{"compound": "an isolated pair of neutral Se and Cs atoms", "system": "lowest electronic state found, the interaction energy over the bare nuclei's repulsion", "method": "scalar-relativistic r²SCAN", "remark": "not checked against measurements", "screening function χ at an internuclear separation of 0.7 Å": 0.0239, "screening function χ at an internuclear separation of 0.8 Å": 0.0166, "screening function χ at an internuclear separation of 0.9 Å": 0.0117, "screening function χ at an internuclear separation of 1 Å": 0.00856, "screening function χ at an internuclear separation of 1.1 Å": 0.00637, "screening function χ at an internuclear separation of 1.2 Å": 0.00478}
{"compound": "gaseous Sb(SiMe3)2", "system": "name: bis(trimethylsilyl)antimony", "method": "PBE0-D3(BJ)//ωB97X-D3(BJ)", "remark": "not checked against measurements; a ground state's spin is unsure", "AIE [eV]": 7.08}
{"compound": "a vacancy of Te beside a vacancy of Te across the layer in free-standing monolayer 2H-MoTe2", "method": "HSE06", "remark": "such values missed their lab check", "acceptor level (0/−1) above Ev [eV]": 1.18, "acceptor level (0/−1) below Ec [eV]": 0.39, "(0/-1) charge transition level relative to the vacuum level [eV]": -4.04}
{"compound": "Si(111), with one H on each top Si atom", "system": "etch step H(g) → H (on its neighbour Si), with none of the surface's bonds parted (the first reaction of H• near the Si-Si back bond of (*Si)3SiH), 1.15 nm² cell", "method": "HSE06-D3(BJ)//r²SCAN+rVV10 with a ωB97M-V cluster correction", "remark": "not checked against measurements", "ΔE_rxn (separated reactants → product) [eV]": -0.23}
{"compound": "Co(CH3CH(CH3)NCHCNCH(CH3)CH3) on the Si-terminated CoSi2(111) surface", "method": "r²SCAN+rVV10//rev-vdW-DF2", "remark": "the same calculation in rev-vdW-DF2 missed its lab check", "formation energy (reference phases: Co(s), CH4(g), NH3(g), H2(g)) [eV]": 6.36}
{"compound": "a-C:H (36 at.% H, C96H54)", "system": "reaction C=C + HF → C(F)-CH of one molecule with one C=C bond, at one 1.35 Å bond picked as typical, with the attacked C bonded to 3 C, and the double bond's other C to 1 H and 2 C at angles of 120° and 124° to the bond", "method": "rev-vdW-DF2 on r²SCAN+rVV10 geometries", "remark": "the same calculation in r2SCAN+rVV10 missed its lab check on reaction energies; the glass is a bond-switching model", "ΔE_rxn (vs. free molecule + empty glass, negative = favourable) [eV]": 0.00}
{"compound": "CH2COH adsorbed on Ni(111)", "method": "rev-vdW-DF2", "remark": "this method missed its lab check", "formation energy relative to CH4(g), H2O(g) and H2(g) [eV]": 2.31}
{"compound": "gaseous RuI4", "system": "name: ruthenium tetraiodide", "method": "ωB97M-V//ωB97X-D3(BJ)", "remark": "not checked against measurements; probably a little low, as the bonds to iodine come out too short", "EA_v [eV]": 3.28}
{"compound": "B2 RuAl", "space_group": "Pm-3m", "system": "Pd on Ru's site", "method": "PBEsol", "remark": "not checked against measurements", "defect relaxation volume [Å3]": 0.9, "dE_f/dε for biaxial strain in the (001) plane, tension positive [meV/%]": -13, "formation energy change per unit tensile strain under [100] uniaxial stress [meV/%]": -4}
{"compound": "α-cristobalite SiO2(101) surface with 4.9 single silanol groups per nm²", "system": "band of the Si-O stretch of OH bonded to Si (mixed with the motion of the slab's own bonds; 2 modes per cell) at the reacting site before the step Hf-O-H* + SiCl4 → Hf-O-SiCl3* + HCl (earlier: HfCl4 binds at O-H and loses Cl as HCl, then H2O replaces the grafted group's Cl with OH, releasing HCl (three times)), 1.6 nm² cell", "method": "PBEsol", "remark": "not checked against measurements; rough, from few k-points", "infrared band strength per cell, summed over the two in-plane axes [km/mol]": 180}
{"compound": "amorphous InGaZnO4 quenched at 3 K/ps", "system": "Ga atom (bonded to 4 O; 3.61 Å from the defect) at interstitial H (charge -1; as H on metal; nearest metals In at 1.7 Å, Zn at 2.5 Å, Ga at 2.7 Å, Ga at 2.7 Å and Ga at 3.6 Å)", "method": "r2SCAN", "remark": "such values missed their lab check; a learned potential made the glass; usually not the lowest form at this charge; includes a lasting rearrangement of the glass", "gallium-71 quadrupolar coupling C_Q [MHz]": 18.2, "quadrupole asymmetry parameter η": 0.18}
{"compound": "one Pd atom on free-standing graphene with a single C vacancy whose 3 rim atoms are replaced by N", "system": "at the transition state for passing through", "method": "r²SCAN+rVV10", "absolute out-of-plane displacement from the sheet mid-plane [angstrom]": 0.01, "Bader charge of Pd [e]": 0.73, "shortest Pd-N distance [angstrom]": 1.87, "shortest Pd-C distance [angstrom]": 2.26, "deformation energy of the sheet [eV]": 2.96}